DFT (PBEsol) gives LaIr2Zn2B (P4/mmm) a bulk modulus B of 160 GPa. DFT (PBEsol) predicts that ordered Hf0.75Ti0.25Se2 (P1) has a bulk modulus B of 53 GPa. r2SCAN meta-GGA gives ZnZrIrNi (F-43m) (same cell size and shape as MgZrIrNi) a lowest q = 0 optical phonon frequency ν_opt (minus sign if imaginary) of 117.5 cm-1. rVV10 gives AlGeTe3 (P-31m) a bulk modulus B of 29 GPa. SCAN+rVV10 predicts that BaCdB2O5 (C2) has a conduction-band effective mass of 0.54 m₀. r2SCAN meta-GGA predicts that Ta7Ir (Pm-3) has a λ of 0.687 and a conduction-electron mean free path at 300 K of 2.541 nm. GW (G0W0@PBE) predicts that CsSnP (R3m) has a calculated lowest direct band-gap energy E_dir of 0.911 eV. PET-MAD-S 1.6 (machine-learned potential) predicts that In5GaAsPSb4 (Cm) (-0.5% uniaxial deformation along [100]) has a strain energy per atom of 0.106 meV atom⁻¹ and a uniaxial stress (+ tensile, − compressive) of -0.217 GPa. optB86b-vdW gives Ta2W2Nb (I4mm) an E_f of -0.08 eV atom⁻¹. DD-RSH-CAM gives CaNiF6 (R-3) a calculated lowest direct band-gap energy E_dir of 8.265 eV. DFT (PBEsol) gives BaMgO2 (P4/nmm) a lowest q = 0 optical phonon frequency ν_opt (minus sign if imaginary) of 80.15 cm-1, an average high-frequency dielectric constant of 4.026, a polarization-averaged long-wavelength refractive index of 2.006 and an extraordinary minus ordinary refractive index of 0.069. r2SCAN+SOC gives Cd5HgS4Se2 (P-3m1) a cell volume per atom of 21.3 Å³/atom.